DFT results

DFT-PBEsol run on monoclinic AmBr2 (americium(II) bromide) (space group P21/c, no. 14) finished: G_Hill = 10.41 GPa, VRH Young's modulus = 26.56 GPa, highest spin magnetic moment among all atomic sites = 6.528 μB, VRH Poisson's ratio = 0.276, polycrystalline longitudinal sound velocity = 2.146 km s⁻¹, aggregate shear-wave velocity V_S = 1.193 km s⁻¹
HISS run on tetragonal ordered TaNiAl0.5In0.5 (space group P-4m2, no. 115) (remark: doubtful) finished: m_h* (harmonic average over directions) = 0.131 m₀
DFT-PBEsol run on orthorhombic BiSbTe (space group Pnma, no. 62) finished: heat of formation = -0.06 eV/atom
PET-MAD-S 1.6 (machine-learned potential) run on Mg2SiO4 (space group P-3m1), -2.4% biaxial strain in the (0001) plane, other dimensions held finished: strain-induced change in total energy = 10.77 meV/atom, average in-plane stress (tensile positive) = -7.301 GPa
rVV10 run on cubic Kr (krypton) (space group Im-3m, no. 229), pressure: 2 GPa finished: m_e* = 0.38 m₀ [lab value: Kr (solid, Fm-3m) at ambient pressure: electron mass 0.5 m_e (from Wannier series of methyl iodide impurity, impurity absorption spectra)]
MACE-MPA-0 (machine-learned potential) run on cubic GaCoNiRu (space group F-43m, no. 216) finished: volume = 12.5 Å^3/atom
DFT-HSE06 run on orthorhombic InZr6Hf (space group Cmmm, no. 65), atomic ordering with Cmmm symmetry finished: theoretical energy band gap = 0.00 eV
DFT-r2SCAN run on 36H-carborundum finished: m_e* = 0.49 m₀ [lab value: SiC (α, P63mc): electron mass 0.6 m_e (averaged effective mass)]
HSE12s run on Al2TaC2 (space group Imm2) finished: density of states within about 0.4 eV of the Fermi energy = 0.313 states/eV per atom
PET-OMat-S (machine-learned potential) run on tetragonal SnNa2MgTe4 (space group I-4, no. 82) (remark: doubtful: it relaxed to a cell whose proportions differ from the given one's by over 8%) finished: elastic tensor component C44 = 9.14 GPa, VRH Poisson's ratio = 0.360, polycrystalline longitudinal sound velocity = 2.736 km s⁻¹, aggregate shear-wave velocity V_S = 1.280 km s⁻¹, θ_D from elastic constants = 126.4 K
DFT-HSE06 run on tetragonal ordered MgS0.5Se0.5 (space group I41/amd, no. 141) finished: theoretical energy band gap = 3.19 eV
DFT-HSE06 run on monoclinic ordered Ga1.5Al0.5NAs (space group Pm, no. 6) finished: density of states within about 0.2 eV of the Fermi energy = 0.010 states/eV per atom
DFT-PBEsol run on orthorhombic Y4As3Bi (space group Cmmm, no. 65) finished: theoretical energy band gap = 0.00 eV
DFT-r2SCAN run on orthorhombic Mo4NiNb (space group Cmmm, no. 65), in the NbWMo4 lattice finished: θ_D from elastic constants = 337.8 K
DFT-r2SCAN run on rhombohedral GaBN2 (space group R3m, no. 160) finished: volume = 8.6 Å^3/atom
HSE12+SOC run on Au2AgSn (space group R3m), on the lattice of Au2CuSn finished: theoretical energy band gap = 0.00 eV
TM run on cubic Ti3GeO (space group Pm-3m, no. 221), in the Ti3PbO lattice finished: density of states within about 0.2 eV of the Fermi energy = 1.032 states/eV per atom, spin polarization P close to the Fermi level = -7.15 %, highest spin magnetic moment among all atomic sites = 0.645 μB
GFN1-xTB (tight binding) run on InGaP2 (space group P3m1), -1.5% biaxial strain in the (0001) plane finished: strain-induced change in total energy = 4.757 meV/atom, average in-plane stress (tensile positive) = -2.152 GPa
DFT-HSE06 run on hexagonal W3Se2Te4 (space group P-6m2, no. 187), in the V3Se2Te4 lattice finished: theoretical min. direct gap = 0.449 eV
PET-OMat-S (machine-learned potential) run on Ag7Cu2Sn3 (space group P3m1) finished: lowest zone-center optical phonon frequency (negative if imaginary) = 10.40 1/cm
r2SCAN+rVV10 run on orthorhombic ordered Zr0.75Ti0.25S2 (space group Cmmm, no. 65) (remark: doubtful: it includes the strain energy of another functional's geometry) finished: heat of formation = -1.67 eV/atom
DFT-HSE06 run on trigonal In2AgAuNi (space group P3m1, no. 156) (remark: doubtful: it includes the strain energy of another functional's geometry) finished: heat of formation = -0.08 eV/atom
HSE06+D3 run on C24H14N2O2Te2 (space group P21/c) finished: theoretical energy band gap = 1.61 eV
DFT-HSE06 run on monoclinic ordered Sr0.5Ca0.5Ni2F6 (space group C2/m, no. 12), (001) in-plane biaxial strain of +1% finished: volume = 13.6 Å^3/atom
rVV10 run on W3VS6Se2 (space group P3m1) finished: length of lattice vector a = 3.251 Å, c lattice constant = 25.12 Å, mass density = 6.882 g/cm³, average nearest-neighbour interatomic distance = 2.450 Å
r2SCAN+rVV10 run on monoclinic Pb5H10N2Te2 (space group C2/c, no. 15), pressure: 6 GPa finished: m_h* (harmonic average over directions) = 0.678 m₀
DFT-r2SCAN run on orthorhombic ordered Ga0.6Al0.4P0.8Sb0.2 (space group Imm2, no. 44), (001) in-plane biaxial strain of +3% finished: theoretical energy band gap = 0.99 eV
DFT-PBEsol run on rhombohedral Y3C2 (space group R-3m, no. 166), pressure: 1 GPa finished: volume = 20.3 Å^3/atom
DFT-r2SCAN run on monoclinic NiGe2 (nickel digermanide) (space group C2/m, no. 12) finished: mass density = 7.531 g/cm³, average nearest-neighbour interatomic distance = 2.427 Å, length of lattice vector a = 8.303 Å, unit cell dimension b = 3.661 Å, c lattice constant = 6.963 Å, β (conventional cell) = 121.8 deg
MACE-MPA-0 (machine-learned potential) run on orthorhombic Mg2SrO3 (space group Immm, no. 71) finished: volume = 12.6 Å^3/atom
DFT-r2SCAN run on hexagonal PdHfP (space group P-62m, no. 189) finished: mass density = 11.16 g/cm³, average nearest-neighbour interatomic distance = 2.487 Å, length of lattice vector a = 6.487 Å, c lattice constant = 3.869 Å, d_avg (P site to first-shell neighbours) = 2.520 Å
PET-MAD-S 1.6 (machine-learned potential) run on Rb2NbSeCl5 (space group I4mm) finished: volume = 29.1 Å^3/atom